Computed values

| formula | symmetry | case | method | heat of solution of Ni [eV] | heat of solution of Ni at saturation [eV] | change of volume by one atom of Ni [Å³] |
|---|---|---|---|---|---|---|
| ScTi<sub>3</sub>N<sub>4</sub> | Cmmm | isolated Ni solute atom | DFT-LDA | 1.46 | 1.46 | 1.8 |